La6AuIn (space group I4/mmm) by DFT-r2SCAN => absorption of a small sphere in water (400 to 700 nm) 17 μm²/μm³, absorption of a small sphere in water (700 to 1350 nm) 3.3 μm²/μm³
GdRuC2 (space group Cmcm) by DFT-r2SCAN => mean Bader basin volume (Gd) 15.8 Å³, mean Bader basin volume (Ru) 16.4 Å³, mean Bader basin volume (C) 10.3 Å³
V8Cr2Mn (space group C2/m) by DFT-r2SCAN => site moments (Cr) -0.86 μB, site moments (Mn) -1.23 μB
VMoRhPt (space group Pmmm) by DFT-r2SCAN => unscreened plasma energy of free electrons 6.19 eV, least unscreened plasma energy over polarisations 6.10 eV, lowest plasmon 12.56 eV, plasmonic quality −ε1/ε2 at 633 nm 0.03, sunlight absorbed by an opaque piece 34 %, daylight through a 10 nm film 10 %
K3Pb2PaO6 (space group P-3m1) by DFT-r2SCAN => formation energy -2.24 eV/atom
Sc3NbPt12 (space group P4/mmm) by DFT-r2SCAN => field gradient Vzz (Nb) -0.70 ×10²¹ V/m², field gradient's asymmetry (Nb) 0.00, quadrupole coupling size (Nb) 5.41 MHz, highest NQR line (Nb) 0.901 MHz
NpIBr3 (space group Pmma) by r2SCAN+rVV10 shifted to the HSE06 gap => refractive index at 589 nm (along a) 2.07, refractive index at 589 nm (along b) 2.27, refractive index at 589 nm (along c) 2.80
CrP4 (chromium tetraphosphide) (space group C2/m) by DFT-r2SCAN => calculated band gap 0.00 eV
Sr2ZnIn4Ga3 (space group P-4m2) by DFT-r2SCAN => width of hyperbolic range 0.07 eV, mean interband ε2 from 800 to 2500 nm 24
Mg14AgIn (space group P4/mmm) by DFT-r2SCAN => width of hyperbolic range 0.00 eV, mean interband ε2 from 800 to 2500 nm 60
Tb4OsCl4 (space group C2/c) by r2SCAN+rVV10 (remark: 4f levels left out) => calculated band gap 0.78 eV
TbB12 (space group Fm-3m) by DFT-r2SCAN => bulk modulus 225 GPa
Fe2Ni5Rh5 (space group C2/m) by DFT-r2SCAN => formation energy -0.04 eV/atom
Fe2RhPd2 (space group C2/m) by DFT-r2SCAN => states at the Fermi level per eV per atom of its element (Fe 3d) 0.67, states at the Fermi level per eV per atom of its element (Rh 4d) 0.49, states at the Fermi level per eV per atom of its element (Pd 4d) 0.25
Ba4AgInSe6 (space group P21/c) by r2SCAN+rVV10 => nearest neighbours (In–Se) 2.59 Å, nearest neighbours (Ag–Se) 2.65 Å, nearest neighbours (Ba–Se) 3.16 Å
MgCdSeS (space group R3m) by r2SCAN+rVV10 => field gradient Vzz (Se) -2.29 ×10²¹ V/m², field gradient's asymmetry (Se) 0.00, field gradient Vzz (S) 2.38 ×10²¹ V/m², field gradient's asymmetry (S) 0.00, quadrupole coupling size (S) 3.99 MHz, highest NQR line (S) 1.99 MHz
Ti4GaSbN2 (space group P-6m2) by DFT-r2SCAN => resistivity times mean free path along worst axis 38.1 ×10⁻¹⁶ Ω m², spin polarisation of current -9 %
Sc2Sn3Bi (space group I41/amd) by DFT-r2SCAN => mean Bader charge (Sc) 1.45 e, mean Bader charge (Sn) -0.77 e, mean Bader charge (Bi) -0.59 e
CuAg2Zn4 (space group P1) by DFT-r2SCAN => mean Bader charge (Cu) -0.20 e, mean Bader charge (Ag) -0.25 e, mean Bader charge (Zn) 0.18 e
In2Te2Se (space group I41md) by r2SCAN+rVV10 shifted to the HSE06 gap => refractive index at 589 nm (across c) 2.97, refractive index at 589 nm (along c) 2.77
Ca2NiIr3As4 (space group P-4m2) by DFT-r2SCAN => electrons per atom (filled shells, As 4p) 3.7, band centre from the Fermi level (filled shells, As 4p) -4.69 eV
Ba3SrIr (space group Cc) by r2SCAN+rVV10 => nearest neighbours (Ba–Ir) 2.87 Å, nearest neighbours (Sr–Ir) 2.94 Å
La2CrVS6 (space group P21/c) by DFT-r2SCAN => net magnetic moment 0.50 μB/atom
CsKTl2Cl8 (space group I-4) by r2SCAN+rVV10 => electron mass (in the ab plane) 0.81 m_e, electron mass (along c) 0.97 m_e
K2SnBr6 (space group P4/mnc) by r2SCAN+rVV10 shifted to the HSE06 gap => refractive index at long wavelengths 1.90, electronic permittivity 3.61, refractive index at 589 nm 1.98, birefringence at long wavelengths 0.025, birefringence at 589 nm 0.044, onset of direct absorption at 1 per μm 2.87 eV
Mg2AuGe (space group Pmmn) by DFT-r2SCAN => formation energy -0.32 eV/atom
SrNi2Ge (space group Pmmn) by DFT-r2SCAN => nearest neighbours (Ni–Ge) 2.38 Å, nearest neighbours (Sr–Ni) 2.98 Å
Mg2Ir (space group Cmcm) by DFT-r2SCAN => elastic constant (C44) 38.7 GPa, elastic constant (C55) 64.6 GPa, elastic constant (C66) 69.8 GPa
Zr3NiSb7 (space group Pnma) by DFT-r2SCAN => electrons per atom (filled shells, Sb 5p) 3.4, band centre from the Fermi level (filled shells, Sb 5p) -3.20 eV
ZnO (space group P3m1) by DFT-r2SCAN => mean electron effective mass 0.20 m_e; vs observed: ZnO (hexagonal (C6v), P63mc): electron mass = 0.28 m_e (single crystal)
C5H14AsF3O2P2 (space group P-1) by r2SCAN+rVV10 => electrons per atom (filled shells, C 2p) 3.6, band centre from the valence band top (filled shells, C 2p) -4.10 eV, electrons per atom (filled shells, H 1s) 0.6, band centre from the valence band top (filled shells, H 1s) -4.48 eV, electrons per atom (filled shells, As 4s) 1.6, band centre from the valence band top (filled shells, As 4s) -6.55 eV
Tb3CuGeSe7 (space group P63) by DFT-r2SCAN => electron mass (in the ab plane) 0.72 m_e, electron mass (along c) 0.35 m_e